DFT results

| Formula | Theory | Remark | Result |
|---|---|---|---|
| film of WC(10-11) on PtSb(10-10) | r2SCAN+rVV10 | - | interface separation energy 2.15 J m⁻²; shortest distance across the interface 2.26 Å; work function difference (WC minus PtSb) -0.41 eV |
| Pd on amorphous SiO2 | r2SCAN with HSE06 band edges | a learned potential made the glass; doubtful | hole barrier height 4.411 eV |
| vertical PtTeSe/GaS heterostructure of monolayers | r2SCAN+rVV10 with HSE06 band edges | - | CBO (PtTeSe − GaS) -0.955 eV |
| MgAu/ZnO(0001) Schottky junction | r2SCAN with HSE06 band edges | this method failed its lab check | electron barrier height -0.69 eV; hole barrier height 3.19 eV |
| film of YScO3(110) on MoN(11-20) | r2SCAN+rVV10 | an idealized interface; this method failed its lab check | static (relaxed-ion) inverse interfacial capacitance 0.0 m²/F; static EOT adder with relaxed ions 0.0 Å |
| Pd2As/6H-SiC(0001) Schottky junction | r2SCAN | - | specific interfacial energy 0.96 J m⁻² |
| β-Al0.5Ga1.5O3/β-Al1.5In0.25Ga0.25O3 on β-Al1.5In0.25Ga0.25O3(001) | a dielectric-dependent hybrid+SOC | this method failed a lab check: barrier for holes | VBO (β-Al0.5Ga1.5O3 − β-Al1.5In0.25Ga0.25O3) 0.269 eV |
| W(110)/ZrO2(101) (tetragonal zirconia structure) stack | r2SCAN+rVV10 | - | interfacial distance 1.52 Å |